Within PBEsol0, LiAl3In2S4Se4 (P-4) (remark: doubtful: it includes the strain energy of another functional's geometry) is found to have a mixing energy relative to LiIn5S4Se4 and LiAl5S4Se4 in the P-42m structure of 2.275 meV/atom.